Task: estimate the r²SCAN result for a Ga atom (bonded to 6 O; 3.91 Å from the defect) at an O vacancy holding one H (charge +1; as H on metal; the missing O was bonded to 3 In and 1 Ga; nearest metals In at 1.9 Å, In at 2.1 Å, Ga at 2.4 Å, In at 2.4 Å and Ga at 3.3 Å) in non-crystalline InGaZnO4 (remark: such values missed their lab check; a learned potential made the glass; includes a lasting rearrangement of the glass).
Answer: C_Q (e²qQ/h) of ⁷¹Ga 20.5 MHz and ηQ 0.45

Q: What does LAK on r²SCAN geometries give for a Ga atom (bonded to 4 O; 2.51 Å from the defect) at interstitial H (charge -1; as a hydroxyl; nearest metals Ga at 2.4 Å, Ga at 2.5 Å, Ga at 2.5 Å, Ga at 2.7 Å and In at 3.3 Å) in amorphous 1:3:2 indium-gallium-zinc oxide (remark: such values missed their lab check; a learned potential made the glass; it may ionize in a larger cell; metals trap two of the electrons, and in HSE06 such forms are almost never as stable as charge +1)?
A: The C_Q (e²qQ/h) of ⁷¹Ga is -32.7 MHz.

Task: estimate the r²SCAN with semicore states result for a Ga atom (bonded to 4 O at 1.87 to 1.90 Å) in amorphous 2:2:1 indium-gallium-zinc oxide (pristine structure from quench run 2) (remark: such values missed their lab check; a learned potential made the glass).
Answer: C_Q (e²qQ/h) of ⁷¹Ga -18.6 MHz

Q: What does HSE06 on r²SCAN geometries give for a Ga atom (bonded to 4 O at 1.81 to 1.91 Å) (the lower in coupling of 2 such) in a-InGaO (In:Ga = 2:1) (pristine structure from quench run 1) (remark: such values missed their lab check; a learned potential made the glass)?
A: The C_Q (e²qQ/h) of ⁷¹Ga is 19.9 MHz.

Q: What does r²SCAN give for a Ga atom (bonded to 4 O; 3.92 Å from the defect) at an O vacancy (charge 0; the missing O was bonded to 3 In; nearest metals In at 1.6 Å, In at 2.0 Å, In at 2.2 Å, Ga at 3.0 Å and Zn at 3.2 Å) in amorphous 4:2:3 indium-gallium-zinc oxide (remark: such values missed their lab check; a learned potential made the glass)?
A: The C_Q (e²qQ/h) of ⁷¹Ga is 22.9 MHz and the ηQ is 0.25.

Q: What does HSE06 on r²SCAN geometries give for a Ga atom (bonded to 4 O; 3.72 Å from the defect) at an O vacancy (charge 0; the missing O was bonded to 1 In and 2 Ga; nearest metals Ga at 1.4 Å, Ga at 2.0 Å, In at 2.1 Å, Ga at 3.4 Å and Ga at 3.4 Å) in a-InGaO (In:Ga = 1:2) (remark: such values missed their lab check; a learned potential made the glass; the sign means little, as η is near 1)?
A: The C_Q (e²qQ/h) of ⁷¹Ga is 15.3 MHz.

Task: estimate the LAK on r²SCAN geometries result for a Ga atom (bonded to 4 O; 3.80 Å from the defect) at an O vacancy holding two H (charge +2; as one H on metal and a hydroxyl; the missing O was bonded to 3 Ga; nearest metals Ga at 1.8 Å, Ga at 1.9 Å, Ga at 2.2 Å, Ga at 2.8 Å and Ga at 2.9 Å) in amorphous Ga2O3 (remark: such values missed their lab check; a learned potential made the glass).
Answer: C_Q (e²qQ/h) of ⁷¹Ga -16.5 MHz

Task: estimate the LAK on r²SCAN geometries result for a Ga atom (bonded to 4 O; 3.95 Å from the defect) at an O vacancy (charge +2; the missing O was bonded to 2 In and 1 Ga; nearest metals In at 2.2 Å, In at 2.4 Å, Ga at 2.8 Å, Ga at 3.1 Å and Ga at 3.4 Å) in a-InGaO (In:Ga = 1:1) (remark: such values missed their lab check; a learned potential made the glass; includes a lasting rearrangement of the glass).
Answer: C_Q (e²qQ/h) of ⁷¹Ga 17.7 MHz

Task: estimate the LAK on r²SCAN geometries result for a Ga atom (bonded to 4 O; 3.86 Å from the defect) at an O vacancy holding one H (charge +1; as H on metal; the missing O was bonded to 1 Ga and 3 Zn; nearest metals Ga at 1.7 Å, Zn at 2.1 Å, Zn at 2.4 Å, Zn at 2.8 Å and Zn at 3.3 Å) in amorphous 1:3:6 indium-gallium-zinc oxide (remark: such values missed their lab check; a learned potential made the glass).
Answer: C_Q (e²qQ/h) of ⁷¹Ga 15.7 MHz

Q: What does r²SCAN give for a Ga atom (bonded to 4 O; 3.42 Å from the defect) at interstitial H (charge -1; as a hydroxyl; nearest metals In at 2.5 Å, Zn at 2.5 Å, In at 2.6 Å, In at 2.6 Å and Zn at 2.7 Å) in amorphous 2:1:1 indium-gallium-zinc oxide (remark: such values missed their lab check; a learned potential made the glass; metals trap two of the electrons, and in HSE06 such forms are almost never as stable as charge +1; the sign means little, as η is near 1)?
A: The C_Q (e²qQ/h) of ⁷¹Ga is 14.9 MHz and the ηQ is 1.

Q: What does HSE06 on r²SCAN geometries give for a Ga atom (bonded to 4 O at 1.80 to 1.95 Å) in amorphous 3:1:2 indium-gallium-zinc oxide (pristine structure from quench run 7) (remark: such values missed their lab check; a learned potential made the glass)?
A: The C_Q (e²qQ/h) of ⁷¹Ga is 23.4 MHz.

Task: estimate the HSE06 on r²SCAN geometries result for a Ga atom (bonded to 4 O; to 5 O without the defect; 3.83 Å from the defect) at interstitial H (charge -1; as a hydroxyl; nearest metals Zn at 2.3 Å, In at 2.5 Å, Zn at 2.5 Å, In at 2.6 Å and Ga at 2.7 Å) in amorphous 2:1:2 indium-gallium-zinc oxide (remark: such values missed their lab check; a learned potential made the glass; it may ionize in a larger cell; metals trap two of the electrons, and in HSE06 such forms are almost never as stable as charge +1; includes a lasting rearrangement of the glass).
Answer: C_Q (e²qQ/h) of ⁷¹Ga 19.5 MHz

Q: What does HSE06 on r²SCAN geometries give for a Ga atom (bonded to 4 O; 3.90 Å from the defect) at interstitial H (charge -1; as a hydroxyl; nearest metals Ga at 2.5 Å, Ga at 2.5 Å, Zn at 2.9 Å, Ga at 3.0 Å and Ga at 3.2 Å) in amorphous Ga-Zn oxide (Ga:Zn = 2:1) (remark: such values missed their lab check; a learned potential made the glass; metals trap two of the electrons, and in HSE06 such forms are almost never as stable as charge +1; includes a lasting rearrangement of the glass)?
A: The C_Q (e²qQ/h) of ⁷¹Ga is 24.8 MHz.

Q: What does LAK on r²SCAN geometries give for a Ga atom (bonded to 4 O; to 5 O without the defect; 2.45 Å from the defect) at an O vacancy holding two H (charge +2; as one H on metal and a hydroxyl; the missing O was bonded to 1 Ga and 3 Zn; nearest metals Zn at 1.8 Å, Zn at 1.9 Å, Zn at 2.1 Å, Ga at 2.4 Å and In at 3.4 Å) in amorphous In-Ga-Zn oxide (In:Ga:Zn = 1:2:1) (remark: such values missed their lab check; a learned potential made the glass)?
A: The C_Q (e²qQ/h) of ⁷¹Ga is 13.9 MHz.

Q: What does r²SCAN give for a Ga atom (bonded to 4 O; 3.42 Å from the defect) at an O vacancy holding two H (charge +2; as one H on metal and a hydroxyl; the missing O was bonded to 3 Ga; nearest metals Ga at 1.8 Å, Ga at 1.9 Å, Ga at 2.2 Å, Ga at 3.4 Å and Ga at 3.7 Å) in amorphous Ga-Zn oxide (Ga:Zn = 5:1) (remark: such values missed their lab check; a learned potential made the glass)?
A: The C_Q (e²qQ/h) of ⁷¹Ga is 25.8 MHz and the ηQ is 0.38.

Q: What does HSE06 on r²SCAN geometries give for a Ga atom (neighbours O at 1.85, 1.85, 1.89 and 1.89 Å; nearest metal Ga at 2.98 Å; 2.15 Å from the defect) at an O vacancy (charge +2; the missing O was bonded to 1 In and 2 Ga; nearest metals Ga at 1.7 Å, Ga at 2.1 Å, In at 2.8 Å, Zn at 3.0 Å and Ga at 3.4 Å) in amorphous 1:4:1 indium-gallium-zinc oxide (remark: such values missed their lab check; a learned potential made the glass; the sign means little, as η is near 1)?
A: The C_Q (e²qQ/h) of ⁷¹Ga is 22.9 MHz and the ηQ is 0.94.